Within PET-OMAD-S (machine-learned potential), the (100) surface of Ta2Mo [C2/m] (4.0 Å film) is found to have an E$_{surf}$ of 3.04 J/m^2. Within HSE06, the (110) surface of MoGaO4 [I41md] (6.9 Å film) (remark: doubtful: it includes the strain energy of another functional's geometry) is found to have an E$_{surf}$ of 0.98 J/m^2. GaIrZr$_{4}$(100) surface [I422, no. 97] (slab thickness = 16.5 Å) was studied in HSE06, where its calculated E$_{g}$ equals 0.00 eV. Within r2SCAN, LiKO(110) surface [Cmce, no. 64] (slab thickness = 12.8 Å) is found to have a valence band maximum below the vacuum level of 2.87 eV. Within PBEsol+DMFT, Ni$_{2}$PdPt$_{2}$Fe$_{5}$(110) surface [Pmmm, no. 47] (slab thickness = 4.3 Å) is found to have a largest lasting magnetic moment of any d shell in the paramagnetic regime of 2.800 Bohr magnetons and a largest instantaneous d-shell magnetic moment of 2.945 Bohr magnetons. Cu3Au-type Cu$_{3}$Pt was studied in SCAN, where its density of states within about 0.4 eV of the Fermi energy equals 0.448 states/eV per atom. Sc4S5Se [C2/m] was studied in r2SCAN (remark: doubtful), where its harmonic mean of the directional hole effective masses equals 0.679 mₑ. Within PBEsol, Ni$_{2}$Ti$_{2}$GeSi(110) surface [Pmc2$_{1}$, no. 26] (slab thickness = 9.7 Å) is found to have a workfunction of 5.08 eV. Cd at the Au position (Cd$_{Au}$) in L12-ordered CuAu$_{3}$ (1 out of 24) was studied in PBEsol, where its density of states within about 0.4 eV of the Fermi energy equals 0.304 states/eV per atom. A neutral Cl-site vacancy (V$_{Cl}$) in PtCs$_{2}$Cl$_{2}$Br$_{2}$ [Pmm2, no. 25] (28-atom supercell) was studied in PBEsol, where its total spin moment per cell equals 1 Bohr magnetons and its largest single-site spin moment (m$_{max}$) equals 0.450 Bohr magnetons. A neutral Br-site vacancy (V$_{Br}$) in a sheet of AgBrCl (vs. pure elements, 36 atoms/cell) was studied in MS-PBEl (remark: doubtful: it includes the strain energy of another functional's geometry), where its formation enthalpy equals 0.36 eV. Within r2SCAN, YBaB$_{12}$ [Fm$\bar{3}$m, no. 225] is found to have a density of states within about 0.4 eV of the Fermi energy of 0.069 states/eV per atom.